Computed values

Formula & Space group & Functional & net spin moment [Bohr magnetons per atom] \\
\hline
Bi4 Gd4 Pt3 & P4̄3m, no. 215 & r2SCAN & 0.00 \\